With r2SCAN+rVV10, we obtain for amorphous Si₀.₆₁B₀.₂₈Al₀.₁₁O₁.₈₁ (remark: a learned potential made the glass; the cells have voids; this method failed its lab check; its conductivities tend to be low) a Allen-Feldman thermal conductivity (600 K) of 1.01 W/(m K). With r2SCAN+rVV10, we obtain for amorphous Ge₀.₄₄Te₀.₃Sb₀.₂As₀.₀₆ (remark: a learned potential made the glass; this method failed its lab check; its conductivities tend to be low) a Allen-Feldman thermal conductivity (100 K) of 0.159 W/(m K), a Allen-Feldman thermal conductivity (150 K) of 0.167 W/(m K), a Allen-Feldman thermal conductivity (200 K) of 0.170 W/(m K), a Allen-Feldman thermal conductivity (250 K) of 0.172 W/(m K), a Allen-Feldman thermal conductivity (400 K) of 0.174 W/(m K) and a Allen-Feldman thermal conductivity (500 K) of 0.174 W/(m K). With r2SCAN+rVV10, we obtain for amorphous In₀.₄₁Si₀.₂₄Sn₀.₂₃Mg₀.₁₂O₁.₆₈ (remark: a learned potential made the glass; this method failed its lab check; its conductivities tend to be low) a Allen-Feldman thermal conductivity (100 K) of 0.380 W/(m K), a Allen-Feldman thermal conductivity (150 K) of 0.503 W/(m K), a Allen-Feldman thermal conductivity (200 K) of 0.586 W/(m K), a Allen-Feldman thermal conductivity (250 K) of 0.643 W/(m K), a Allen-Feldman thermal conductivity (400 K) of 0.732 W/(m K) and a Allen-Feldman thermal conductivity (500 K) of 0.760 W/(m K). Calculations on an amorphous solid of 0.2% H, 33.2% N, 66.6% Si by atoms, at 2.9 g/cm³ with r2SCAN+rVV10 (remark: a learned potential made the glass; this method failed its lab check; its conductivities tend to be low) yield a Allen-Feldman thermal conductivity (600 K) of 1.10 W/(m K). With r2SCAN+rVV10, we obtain for amorphous Sn₀.₅Ge₀.₃W₀.₂O₂.₂ (remark: a learned potential made the glass; this method failed its lab check; its conductivities tend to be low) a Allen-Feldman thermal conductivity (100 K) of 0.325 W/(m K), a Allen-Feldman thermal conductivity (150 K) of 0.414 W/(m K), a Allen-Feldman thermal conductivity (200 K) of 0.473 W/(m K), a Allen-Feldman thermal conductivity (250 K) of 0.515 W/(m K), a Allen-Feldman thermal conductivity (400 K) of 0.587 W/(m K) and a Allen-Feldman thermal conductivity (500 K) of 0.611 W/(m K). Calculations on amorphous zinc indium oxide (In/(Zn+In) = 0.36) with r2SCAN+rVV10 (remark: a learned potential made the glass; this method failed its lab check; its conductivities tend to be low) yield a Allen-Feldman thermal conductivity (100 K) of 0.463 W/(m K), a Allen-Feldman thermal conductivity (150 K) of 0.590 W/(m K), a Allen-Feldman thermal conductivity (200 K) of 0.675 W/(m K), a Allen-Feldman thermal conductivity (250 K) of 0.731 W/(m K), a Allen-Feldman thermal conductivity (400 K) of 0.815 W/(m K) and a Allen-Feldman thermal conductivity (500 K) of 0.839 W/(m K). With r2SCAN+rVV10, we obtain for amorphous La69Hf18Si13 oxide (remark: a learned potential made the glass; this method failed its lab check; its conductivities tend to be low) a Allen-Feldman thermal conductivity (600 K) of 0.777 W/(m K). Calculations on amorphous Pb₀.₄₅Nb₀.₂₇Hf₀.₂Bi₀.₀₈O₁.₆₅ with r2SCAN+rVV10 (remark: a learned potential made the glass; this method failed its lab check; its conductivities tend to be low) yield a Allen-Feldman thermal conductivity (600 K) of 0.595 W/(m K). With r2SCAN+rVV10, we obtain for amorphous Ta₀.₆₃Ti₀.₃₇O₂.₃₁ (remark: a learned potential made the glass; this method failed its lab check; its conductivities tend to be low) a Allen-Feldman thermal conductivity (600 K) of 0.892 W/(m K). Calculations on amorphous Sb27Ge8Se57Te8 with r2SCAN+rVV10 (remark: a learned potential made the glass; this method failed its lab check; its conductivities tend to be low) yield a Allen-Feldman thermal conductivity (100 K) of 0.136 W/(m K), a Allen-Feldman thermal conductivity (150 K) of 0.144 W/(m K), a Allen-Feldman thermal conductivity (200 K) of 0.147 W/(m K), a Allen-Feldman thermal conductivity (250 K) of 0.149 W/(m K), a Allen-Feldman thermal conductivity (400 K) of 0.150 W/(m K) and a Allen-Feldman thermal conductivity (500 K) of 0.151 W/(m K). Calculations on amorphous Si₀.₉₅Al₀.₀₅Ox with r2SCAN+rVV10 (remark: a learned potential made the glass; the cells have voids; this method failed its lab check; its conductivities tend to be low) yield a Allen-Feldman thermal conductivity (100 K) of 0.443 W/(m K), a Allen-Feldman thermal conductivity (150 K) of 0.626 W/(m K), a Allen-Feldman thermal conductivity (200 K) of 0.754 W/(m K), a Allen-Feldman thermal conductivity (250 K) of 0.847 W/(m K), a Allen-Feldman thermal conductivity (400 K) of 1.01 W/(m K) and a Allen-Feldman thermal conductivity (500 K) of 1.07 W/(m K). Calculations on amorphous Li₂O-GeO₂ (molar ratio 30:70) with r2SCAN+rVV10 (remark: a learned potential made the glass; this method failed its lab check; its conductivities tend to be low) yield a Allen-Feldman thermal conductivity (600 K) of 0.925 W/(m K). Calculations on amorphous Si67P28K5 oxide with r2SCAN+rVV10 (remark: a learned potential made the glass; the cells have voids; this method failed its lab check; its conductivities tend to be low) yield a Allen-Feldman thermal conductivity (100 K) of 0.383 W/(m K), a Allen-Feldman thermal conductivity (150 K) of 0.527 W/(m K), a Allen-Feldman thermal conductivity (200 K) of 0.630 W/(m K), a Allen-Feldman thermal conductivity (250 K) of 0.705 W/(m K), a Allen-Feldman thermal conductivity (400 K) of 0.844 W/(m K) and a Allen-Feldman thermal conductivity (500 K) of 0.895 W/(m K). With r2SCAN+rVV10, we obtain for amorphous Al$_{16.6}$Zr$_{13.7}$Hf$_{5.8}$O$_{63.9}$ (remark: a learned potential made the glass; this method failed its lab check; its conductivities tend to be low) a Allen-Feldman thermal conductivity (100 K) of 0.429 W/(m K), a Allen-Feldman thermal conductivity (150 K) of 0.643 W/(m K), a Allen-Feldman thermal conductivity (200 K) of 0.808 W/(m K), a Allen-Feldman thermal conductivity (250 K) of 0.930 W/(m K), a Allen-Feldman thermal conductivity (400 K) of 1.13 W/(m K) and a Allen-Feldman thermal conductivity (500 K) of 1.20 W/(m K). With r2SCAN+rVV10, we obtain for amorphous Hf₀.₇₅Si₀.₁₃Ge₀.₁₂Ox (remark: a learned potential made the glass; this method failed its lab check; its conductivities tend to be low) a Allen-Feldman thermal conductivity (100 K) of 0.354 W/(m K), a Allen-Feldman thermal conductivity (150 K) of 0.482 W/(m K), a Allen-Feldman thermal conductivity (200 K) of 0.580 W/(m K), a Allen-Feldman thermal conductivity (250 K) of 0.653 W/(m K), a Allen-Feldman thermal conductivity (400 K) of 0.774 W/(m K) and a Allen-Feldman thermal conductivity (500 K) of 0.812 W/(m K). Calculations on amorphous Y₀.₆₃Sc₀.₂₁Zr₀.₀₉Hf₀.₀₇O₁.₅₈ with r2SCAN+rVV10 (remark: a learned potential made the glass; this method failed its lab check; its conductivities tend to be low) yield a Allen-Feldman thermal conductivity (100 K) of 0.486 W/(m K), a Allen-Feldman thermal conductivity (150 K) of 0.675 W/(m K), a Allen-Feldman thermal conductivity (200 K) of 0.803 W/(m K), a Allen-Feldman thermal conductivity (250 K) of 0.889 W/(m K), a Allen-Feldman thermal conductivity (400 K) of 1.02 W/(m K) and a Allen-Feldman thermal conductivity (500 K) of 1.05 W/(m K). Calculations on amorphous Si64C26N10 at 2.417 g/cm³ with r2SCAN+rVV10 (remark: a learned potential made the glass; this method failed its lab check; its conductivities tend to be low) yield a Allen-Feldman thermal conductivity (600 K) of 0.904 W/(m K). Calculations on amorphous Hf₀.₇₃Lu₀.₁₆Al₀.₁₁O₁.₈₆ with r2SCAN+rVV10 (remark: a learned potential made the glass; this method failed its lab check; its conductivities tend to be low) yield a Allen-Feldman thermal conductivity (100 K) of 0.397 W/(m K), a Allen-Feldman thermal conductivity (150 K) of 0.545 W/(m K), a Allen-Feldman thermal conductivity (200 K) of 0.660 W/(m K), a Allen-Feldman thermal conductivity (250 K) of 0.744 W/(m K), a Allen-Feldman thermal conductivity (400 K) of 0.882 W/(m K) and a Allen-Feldman thermal conductivity (500 K) of 0.925 W/(m K). Calculations on amorphous Si59Sr24La17 oxynitride with 34% N with r2SCAN+rVV10 (remark: a learned potential made the glass; this method failed its lab check; its conductivities tend to be low) yield a Allen-Feldman thermal conductivity (600 K) of 0.754 W/(m K). Calculations on amorphous Ge₀.₄₇Se₀.₂₉Te₀.₁₅Sb₀.₀₉ with r2SCAN+rVV10 (remark: a learned potential made the glass; this method failed its lab check; its conductivities tend to be low) yield a Allen-Feldman thermal conductivity (600 K) of 0.190 W/(m K). Calculations on amorphous Ge32As20Se28Te20 with r2SCAN+rVV10 (remark: a learned potential made the glass; this method failed its lab check; its conductivities tend to be low) yield a Allen-Feldman thermal conductivity (100 K) of 0.137 W/(m K), a Allen-Feldman thermal conductivity (150 K) of 0.145 W/(m K), a Allen-Feldman thermal conductivity (200 K) of 0.149 W/(m K), a Allen-Feldman thermal conductivity (250 K) of 0.150 W/(m K), a Allen-Feldman thermal conductivity (400 K) of 0.152 W/(m K) and a Allen-Feldman thermal conductivity (500 K) of 0.153 W/(m K). Calculations on amorphous Al₀.₇₈P₀.₂₂Ox with r2SCAN+rVV10 (remark: a learned potential made the glass; this method failed its lab check; its conductivities tend to be low) yield a Allen-Feldman thermal conductivity (100 K) of 0.472 W/(m K), a Allen-Feldman thermal conductivity (150 K) of 0.709 W/(m K), a Allen-Feldman thermal conductivity (200 K) of 0.888 W/(m K), a Allen-Feldman thermal conductivity (250 K) of 1.02 W/(m K), a Allen-Feldman thermal conductivity (400 K) of 1.24 W/(m K) and a Allen-Feldman thermal conductivity (500 K) of 1.32 W/(m K). With r2SCAN+rVV10, we obtain for amorphous Al₀.₅La₀.₃Y₀.₁₃Ti₀.₀₇O₁.₅₄ (remark: a learned potential made the glass; this method failed its lab check; its conductivities tend to be low) a Allen-Feldman thermal conductivity (600 K) of 0.997 W/(m K). Calculations on amorphous Te₀.₄Si₀.₃₄Ge₀.₂₆ with r2SCAN+rVV10 (remark: a learned potential made the glass; this method failed its lab check; its conductivities tend to be low) yield a Allen-Feldman thermal conductivity (100 K) of 0.143 W/(m K), a Allen-Feldman thermal conductivity (150 K) of 0.153 W/(m K), a Allen-Feldman thermal conductivity (200 K) of 0.158 W/(m K), a Allen-Feldman thermal conductivity (250 K) of 0.160 W/(m K), a Allen-Feldman thermal conductivity (400 K) of 0.163 W/(m K) and a Allen-Feldman thermal conductivity (500 K) of 0.164 W/(m K). Calculations on amorphous Al39Hf37Nb24 oxide with r2SCAN+rVV10 (remark: a learned potential made the glass; this method failed its lab check; its conductivities tend to be low) yield a Allen-Feldman thermal conductivity (100 K) of 0.385 W/(m K), a Allen-Feldman thermal conductivity (150 K) of 0.563 W/(m K), a Allen-Feldman thermal conductivity (200 K) of 0.704 W/(m K), a Allen-Feldman thermal conductivity (250 K) of 0.810 W/(m K), a Allen-Feldman thermal conductivity (400 K) of 0.990 W/(m K) and a Allen-Feldman thermal conductivity (500 K) of 1.05 W/(m K). Calculations on amorphous Se₀.₄₆Sb₀.₃Te₀.₂₄ with r2SCAN+rVV10 (remark: a learned potential made the glass; this method failed its lab check; its conductivities tend to be low) yield a Allen-Feldman thermal conductivity (100 K) of 0.150 W/(m K), a Allen-Feldman thermal conductivity (150 K) of 0.158 W/(m K), a Allen-Feldman thermal conductivity (200 K) of 0.161 W/(m K), a Allen-Feldman thermal conductivity (250 K) of 0.162 W/(m K), a Allen-Feldman thermal conductivity (400 K) of 0.164 W/(m K) and a Allen-Feldman thermal conductivity (500 K) of 0.164 W/(m K). With r2SCAN+rVV10, we obtain for amorphous Hf₀.₅₃Al₀.₄₇O₁.₇₇ (remark: a learned potential made the glass; this method failed its lab check; its conductivities tend to be low) a Allen-Feldman thermal conductivity (600 K) of 1.09 W/(m K). Calculations on amorphous Ti57Si29Ta14 oxide with r2SCAN+rVV10 (remark: a learned potential made the glass; this method failed its lab check; its conductivities tend to be low) yield a Allen-Feldman thermal conductivity (100 K) of 0.432 W/(m K), a Allen-Feldman thermal conductivity (150 K) of 0.607 W/(m K), a Allen-Feldman thermal conductivity (200 K) of 0.733 W/(m K), a Allen-Feldman thermal conductivity (250 K) of 0.826 W/(m K), a Allen-Feldman thermal conductivity (400 K) of 0.989 W/(m K) and a Allen-Feldman thermal conductivity (500 K) of 1.05 W/(m K). With r2SCAN+rVV10, we obtain for amorphous Ge5Te62Se33 (remark: a learned potential made the glass; this method failed its lab check; its conductivities tend to be low) a Allen-Feldman thermal conductivity (600 K) of 0.136 W/(m K). With r2SCAN+rVV10, we obtain for amorphous Si₀.₉B₀.₁Ox (remark: a learned potential made the glass; this method failed its lab check; its conductivities tend to be low) a Allen-Feldman thermal conductivity (600 K) of 1.05 W/(m K). With r2SCAN+rVV10, we obtain for amorphous Zn53Sn39Ga8 oxide (remark: a learned potential made the glass; this method failed its lab check; its conductivities tend to be low) a Allen-Feldman thermal conductivity (600 K) of 0.940 W/(m K). With r2SCAN+rVV10, we obtain for amorphous La₀.₅₄Ti₀.₄₆O₁.₇₃ (remark: a learned potential made the glass; this method failed its lab check; its conductivities tend to be low) a Allen-Feldman thermal conductivity (600 K) of 0.917 W/(m K).